Calculated properties

Task: estimate the r2SCAN ΔSCF on HSE06 geometries result for an O atom (bonded to 3 Al at 1.77 to 1.88 Å; 2.3 Å from the defect's centre; 3.7 Å into the amorphous Al2O3 from the interface) at interstitial H (charge -1; 2.2 Å into the amorphous Al2O3 from the interface) in a stack of amorphous SiO₂ with an amorphous Al₂O₃ overlayer (remark: atoms' shifts narrowly missed their lab check; one small model of the interface; includes a wider rearrangement of the stack).
Answer: O 1s core-level shift relative to the same atom in the defect-free structure 0.45 eV

Q: What does r2SCAN-D4//ωB97X-D3(BJ) give for TeS⁺ formation from gas-phase TeS₂ (e⁻ + TeS₂ → TeS⁺ + S + 2e⁻) (remark: not checked against measurements)?
A: The reaction threshold energy from thermochemistry at 0 K is 11.47 eV.

Q: What does HSE06 hybrid DFT give for interstitial N in wurtzite AlN in P63mc (charge +1, spin 1, about Cs symmetry) (remark: such values missed their lab check; not corrected for spin contamination; values under 150 MHz may be the supercell's)?
A: The spin-spin contribution to the zero-field splitting D is 19031 MHz and the magnitude of the zero-field splitting parameter E (spin-spin contribution only) is 7 MHz.

Q: What does r2SCAN+rVV10 give for one Na atom on free-standing monolayer 1H-MoSe2 with O in place of one Se of the upper face (where it lands from above)?
A: The Bader charge of Na is 0.92 e, the shortest sodium–oxygen distance is 2.18 angstrom and the shortest sodium–molybdenum distance is 3.36 angstrom.

Task: estimate the r2SCAN+rVV10 result for Er-doped antipolar orthorhombic Pbca Hf₀.₅Zr₀.₅O₂ with 12.5% Er on the cation sites and 3.12% charge-compensating O vacancies on the O sites (cell and ions relaxed to zero stress, single Hf₁₄Zr₁₄Er₄O₆₂ SQS cell).
Answer: effective coordination number (ECN) of Er 6.7, mean bond length around Er 2.275 angstrom, effective coordination number (ECN) of Hf 6.6, mean bond length around Hf 2.124 angstrom, effective coordination number (ECN) of Zr 6.6 and mean bond length around Zr 2.142 angstrom

Task: estimate the transition-state theory on HSE06-D3(BJ)//r2SCAN+rVV10 result for AsH3 adsorbed on bare Si₀.₅Ge₀.₅(100) in the p(2×2) buckled-dimer reconstruction (1.22 nm² surface unit cell, gas-phase pressure of 10 Pa) (remark: not checked against measurements; one random arrangement of the alloy).
Answer: log10 of the equilibrium fractional coverage by the intact molecule at 250 °C, ignoring reactions -1.2

Q: What does DFT (PBEsol) give for wurtzite Al₀.₆₇Sc₀.₃₃N alloyed with Ga at 16.7% of the cation sites ((0001) thin film under 0% biaxial strain, one quasirandom Al₂₄Sc₁₆Ga₈N₄₈ supercell, monodomain state) (remark: the same calculation in r2SCAN+rVV10 missed its lab check)?
A: The effective piezoelectric coefficient d33,f of a clamped film along the film normal is 12.33 pm/V.

Task: estimate the r2SCAN meta-GGA result for iridium interstitial in amorphous Ru₅₀Ta₅₀ (geometry-optimized from the largest cavities, site average) (remark: this method missed its lab check; a learned potential made the glass; single hops understate the barrier to diffusion).
Answer: lowest single-hop migration barrier 1.03 eV